{"compound": "hydrogen-passivated Si0.5Ge0.5(100)-(2×1) surface with a single H on every dimer atom", "system": "reaction Si-H* + aniline → Si-NHPh* + H2, 1.22 nm² cell", "method": "rev-vdW-DF2//r2SCAN+rVV10", "remark": "not checked against measurements; one random arrangement of the alloy", "reaction energy (from the separated reactants to the adsorbed products) [eV]": -0.50, "reaction energy (from the separated reactants to the separated products) [eV]": -0.44, "desorption energy of the gaseous product [eV]": 0.06}
{"compound": "wurtzite AlN", "space_group": "P63mc", "system": "K on Al's site, in its lowest form at each charge", "method": "DD-r2SCAN", "remark": "the spin is unsure; not checked against measurements", "transition level above valence band (0/-1) [eV]": 2.27, "pressure coefficient of the transition level's height above the valence band (0/-1) [meV/GPa]": 3, "pressure coefficient of the transition level's depth below the conduction band (0/-1) [meV/GPa]": 41}
{"compound": "GaAs (F-43m) with N replacing 3.12% of the As atoms (6.9×10²⁰ cm⁻³)", "system": "periodic array of neutral dopants, at the undoped r2SCAN lattice, site symmetry -43m", "method": "DFT (r2SCAN)", "remark": "not checked against measurements", "mean nearest-neighbor distance of N [Å]": 2.085, "displacement of N from the lattice site [Å]": 0.00, "mean nearest-neighbor distance of the replaced atom in the undoped host [Å]": 2.454}
{"compound": "a Ga dangling bond (backed by two As and one O) with Mg in place of the Ga near the interface of Al2O3 on Ga-terminated GaAs(001)", "system": "0.7 Å into the GaAs from interface 1, the upper cation-terminated (001) face of GaAs against Al2O3", "method": "hybrid DFT (HSE06)", "remark": "one site in one model; the defect moves or rebonds away from this site; a hybrid's energy for a metal is a doubtful reference; not checked against measurements", "passivation reaction energy (negative if exothermic) exchanging atoms with hcp Mg and α-Ga (Fermi level at mid-gap of GaAs) [eV]": -1.76}
{"compound": "Li5Sn2", "space_group": "No. 166", "system": "r2SCAN structure", "method": "DFT-PBEsol", "mean Fermi velocity [×10⁵ m/s]": 8.59}
{"compound": "Al adatom on free-standing O-doped 1H-MoSe2 monolayer (one upper-face Se replaced by O)", "system": "where it lands from below", "method": "r2SCAN+rVV10", "Bader charge of Al [e]": 0.92, "Hirshfeld moment of Al [μB]": 0.00, "net spin moment [μB]": 1, "shortest Al-Se distance [Å]": 2.65}
{"compound": "monoclinic hafnium dioxide", "system": "Si–Sn complex (Si_{Hf}–Sn_{Hf}), charge 0, atom: Si with 4 O at 1.65 to 1.69 Å, part of the defect", "method": "PBEsol ΔSCF on r2SCAN geometries", "remark": "such values missed their lab check; the frozen core may make Si's shifts 10 to 20% too large", "core-level Si 2p binding-energy shift (relative to Si on Hf's site at charge 0) [eV]": -0.13}
{"compound": "amorphous Ga-Zn-O with Ga:Zn = 1:2", "system": "Zn atom (bonded to 4 O at 1.94 to 2.14 Å), defect-free, quenched sample 2", "method": "HSE06 on r2SCAN geometries", "remark": "such values missed their lab check; a learned potential made the glass", "quadrupole coupling C_Q of ⁶⁷Zn [MHz]": 26.1}
{"compound": "an O vacancy near the interface of amorphous HfO2 on amorphous In2O3", "system": "0.6 Å into the amorphous In2O3 from interface 1, total charge 0, reaction: the O vacancy + H2 → 2 H on its cations", "method": "DFT (r2SCAN)", "remark": "one path at one site in one model; not checked against measurements", "energy of the initial state relative to the neutral site alone and H2 in the gas [eV]": 0.61, "energy of the transition state relative to the neutral site alone and H2 in the gas [eV]": 1.73, "energy of the final state relative to the neutral site alone and H2 in the gas [eV]": 0.72}
{"compound": "molybdenum phosphide", "space_group": "No. 187", "system": "isolated 1.11 nm thick (0001) slab, 7 atomic layers, both faces Mo-terminated, with 5.5 F atoms/nm² adsorbed in an ordered layer on the top face", "method": "DFT (r2SCAN)", "remark": "magnetic here, unlike the bulk, perhaps spuriously", "relaxed interlayer spacing (layers 1 and 2 from the top) [Å]": 1.423, "relaxed interlayer spacing (layers 2 and 3 from the top) [Å]": 1.667, "relaxed interlayer spacing (layers 3 and 4 from the top) [Å]": 1.604}
{"compound": "fluorinated α-Al2O3(0001), with 15.3 bridging F per nm²", "system": "etch step *AlF3 + HCl(g) → *AlF3-Cl + H (on 1 O) (HCl splitting its H-Cl bond), 1.37 nm² cell", "method": "r2SCAN+rVV10", "remark": "a surface atom is also pulled from its site; the reacting atom has left the lattice", "length of the new Al-Cl bond in the product [Å]": 2.05}
{"compound": "first transition state in the aqueous oxidation of the Si-H bond of Si(GeH3)(SiH3)(OH)-H (a cluster model of SiGe) by HO2⁻", "system": "3 further explicit waters, etchant at 1 mol/L, multistep oxidation; at this point: Si-O forms", "method": "B3LYP-D4/C-PCM", "Si-H distance (bond to the leaving group) [Å]": 1.514, "magnitude of the imaginary frequency [cm-1]": 94, "Si-O distance (forming bond) [Å]": 2.311, "angle between the forming bond and the bond to the leaving group [degrees]": 176}
{"compound": "NaTaO3 perovskite", "system": "stress-free, space group Pnma, pseudocubic axes a ≤ b ≤ c, single domain at 0 K and fixed strain", "method": "r2SCAN+rVV10 with PBEsol's Born charges and ε∞", "remark": "this method missed its lab check; the soft mode is very sensitive to the pseudopotentials", "static permittivity along a": 128, "static permittivity along b": 128, "static permittivity along c": 125}
{"compound": "gas-phase reaction BH2(OEt) → BH3 + MeCHO", "method": "transition-state theory on PBE0-D3(BJ)", "remark": "not checked against measurements; the saddle lies below the separated products", "log10 of the high-pressure rate constant in s⁻¹ (200 °C)": -8.6, "log10 of the high-pressure rate constant in s⁻¹ (300 °C)": -4.7, "log10 of the high-pressure rate constant in s⁻¹ (400 °C)": -2.0}
{"compound": "the aqueous reaction H3PO4 + Ti(NH2)3(NHTi(NH2)3) → Ti(NH2)4 + Ti(NH2)3(OP(O)(OH)2)", "system": "undissociated molecules at 1 mol/L in pure water, no explicit solvent", "method": "DLPNO-CCSD(T)/CBS//B3LYP-D4 plus ωB97M-V/SMD solvation", "remark": "checked against only a few measurements", "Gibbs energy of reaction at 25 °C [kJ/mol]": -83.1}
{"compound": "bare Ru(0001) versus methylated amorphous SiO2 (a model of SiOCH), with 2.8 Si-CH3 and 1.4 OH per nm²", "system": "initial uptake of RuO4 after the inhibitor acetic acid (100 Pa; a full layer wherever it stays), precursor at 10 Pa", "method": "transition-state theory on rev-vdW-DF2//r2SCAN+rVV10 (no better than guessing on published processes)", "remark": "this method missed its lab check on sticking probabilities; first steps on ideal surfaces, not a film's selectivity; one patch of a glass that a learned potential made; the slab may have a lower form; this approach missed its lab check on selectivity; uptake on Ru(0001) is rough; uptake on SiOCH may be too low", "log10 of the uptake rate on Ru(0001) over that on SiOCH (150 °C)": 4.3}
{"compound": "tungsten at the Σ5 (310)[001] symmetric tilt grain boundary in fcc copper", "system": "substituting for Cu 1.6 Å from the boundary plane, one solute atom per 0.81 nm²", "method": "DFT (r2SCAN)", "remark": "this method missed its lab check", "segregation energy from a substitutional site in bulk Cu (negative if bound) [eV]": -0.22}
{"compound": "C substituting for N at the 180° domain wall on (21-30) in wurtzite AlN", "system": "an IDB* with a kink every 2½ cells, whose step moves those kinks, charge -1, one defect per 82 Å² of wall", "method": "PBEsol on r2SCAN+rVV10 geometries", "remark": "not checked against measurements", "barrier for the same area of wall without the defect [eV]": 0.940}
{"compound": "abstraction reaction Ni(dmap)2(g) + H(g) → Ni(CH3N(CH3)CH2CH(CH2)O)(dmap)(g) + H2(g)", "system": "dmap: 1-dimethylamino-2-propoxide", "method": "PBE0-D3(BJ)//ωB97X-D3(BJ)", "remark": "the same calculation in ωB97M-V missed its lab check on transition metals' reaction enthalpies", "reaction enthalpy at 298 K [kJ/mol]": -1.9}
{"compound": "low-density amorphous structure of InGaZnO4 at 5.53 grams per cubic centimetre", "system": "O atom (bonded to 2 In and 1 Ga at 1.83 to 2.14 Å), defect-free, quenched sample 5", "method": "LAK on r2SCAN geometries", "remark": "such values missed their lab check; a learned potential made the glass", "quadrupole coupling C_Q of ¹⁷O [MHz]": 3.49}
{"compound": "Zr substituting for Al at the Σ9 (221)[1-10] symmetric tilt grain boundary in CsCl-type NiAl", "system": "one Zr atom per 0.25 nm² of boundary, pulled along its normal at 0 K with the lateral lattice held, 56-site bicrystal 4.0 Å across at its narrowest with boundaries 14 Å apart", "method": "DFT (r2SCAN)", "remark": "not checked against measurements; a lower structure of the boundary may exist; the boundary with Zr gave way in part first, so it may depend much on the loading steps; too small to tell from the scatter between runs", "change in the ideal tensile strength from the clean boundary's [%]": -3.1}
{"compound": "rhombohedral bismuth(III) telluride", "space_group": "No. 166", "system": "Cr at the Bi position", "method": "r2SCAN+rVV10 with HSE06 band edges", "remark": "spin-orbit coupling matters here, and is left out; less sure for a partly filled d or f shell; a charge may not be stable; this method missed its lab check", "transition level above valence band (0/-1) [eV]": 0.81, "transition level below conduction band (0/-1) [eV]": 0.03}
{"compound": "clean GaAs(111)B-2×2", "system": "reaction In(CH3)3(g) → In(CH3)2* + CH3* (dissociative adsorption) at two atoms of one trimer (bare As and bare As), 1.66 nm² cell", "method": "RPBE//r2SCAN+rVV10", "remark": "r2SCAN+rVV10 missed its lab check on barriers; other bonds change too", "reverse barrier [eV]": 0.59}
{"compound": "substitutional titanium on an tungsten site in a-W2C", "system": "mean over sites", "method": "RPBE on r2SCAN geometries", "remark": "not checked against measurements; a learned potential made the glass", "substitution energy (against bulk Ti and bulk W) [eV]": -1.57}
{"compound": "gaseous Si(nBu)F3", "system": "name: butyltrifluorosilane", "method": "binary-encounter-Bethe (BEB) theory on Hartree-Fock orbitals with an ωB97M-V threshold", "remark": "not checked against measurements", "electron-impact ionization rate coefficient (Maxwellian electrons, kT = 2 eV) [m³/s]": 1e-16, "electron-impact ionization rate coefficient (Maxwellian electrons, kT = 3 eV) [m³/s]": 1.2e-15, "electron-impact ionization rate coefficient (Maxwellian electrons, kT = 5 eV) [m³/s]": 1.1e-14, "electron-impact ionization rate coefficient (Maxwellian electrons, kT = 10 eV) [m³/s]": 7.6e-14}
{"compound": "2-atom In cluster on bare Ta-terminated θ-TaN(0001)", "system": "lowest form found, unreacted with the surface", "method": "r2SCAN+rVV10", "remark": "this method missed its lab check; the program warned about an electronic state; the slab's magnetism may be an artefact", "binding energy per atom against isolated adatoms (positive if bound) [eV]": 0.06, "energy to detach one atom as an isolated adatom [eV]": 0.13, "binding energy per atom against free atoms (positive if bound) [eV]": 3.54}
{"compound": "vapor-phase conversion of CuCl and SiH2I2 into CuI and SiH2ClI by exchange of ligands", "method": "PBE0-D3(BJ)//ωB97X-D3(BJ)", "remark": "not checked against measurements", "reaction enthalpy at 298 K [kJ/mol]": -54.9}
{"compound": "gaseous InMe2(SH)", "system": "name: dimethyl(sulfanyl)indium", "method": "binary-encounter-Bethe (BEB) theory on Hartree-Fock orbitals with an ωB97M-V threshold", "remark": "not checked against measurements", "electron-impact ionization rate coefficient (Maxwellian electrons, kT = 2 eV) [m³/s]": 5.2e-16, "electron-impact ionization rate coefficient (Maxwellian electrons, kT = 3 eV) [m³/s]": 3.8e-15, "electron-impact ionization rate coefficient (Maxwellian electrons, kT = 5 eV) [m³/s]": 2.2e-14, "electron-impact ionization rate coefficient (Maxwellian electrons, kT = 10 eV) [m³/s]": 1.1e-13}
{"compound": "thermal ALD of Ru on Ru(0001) from Ru(CH2CHCH2)2(cod), then HCHO", "system": "doses: 10 Pa for 2 s then 100 Pa for 10 s, with 5 s purges, cod: 1,5-cyclooctadiene", "method": "a mean-field microkinetic model on optB88-vdW//rev-vdW-DF2 (worse than guessing on published processes)", "remark": "this model missed its lab check; the model has no sink for the precursor's carbon, so any that stays limits growth; no growth of Ru, with solid C favoured; that may be false, as this functional puts deposition too far uphill", "net Ru growth per cycle (100 °C) [atoms/nm²]": 0.00, "net Ru growth per cycle (200 °C) [atoms/nm²]": 0.00, "net Ru growth per cycle (300 °C) [atoms/nm²]": 0.00, "net Ru growth per cycle (400 °C) [atoms/nm²]": 0.00}
{"compound": "O vacancy near the amorphous HfO2/amorphous InGa3Zn2O8 interface", "system": "2.5 Å into the amorphous InGa3Zn2O8 from interface 1", "method": "TASK", "remark": "one site in one model; a metastable level in HSE06; the glass itself may hold the carrier; includes a wider rearrangement of the stack; a lower structure may be missing; the same calculation in HSE06 missed its lab check", "transition level above valence band of amorphous InGa3Zn2O8 (+2/+1) [eV]": 2.37}
{"compound": "MoCl5(ads) on H-precovered Mo(321) with an H areal density of 10.8 × 10^14 cm⁻²", "system": "1.11 nm² cell", "method": "rev-vdW-DF2", "remark": "the layer rearranges into a higher form than its reference, and a lower one may exist; it may split as it lands", "net Bader charge on the adsorbate [e]": -1.45, "work function change on adsorption [eV]": 0.42, "highest harmonic wavenumber of the adsorbate [cm-1]": 348}
{"compound": "gas-phase reaction SnMe3(OSiH3) → SnMe3 + OSiH3", "method": "PBE0-D3(BJ)", "remark": "not checked against measurements", "bond dissociation enthalpy at 298 K [kJ/mol]": 409.0, "reaction entropy at 298 K and 1 bar [J/(mol K)]": 150}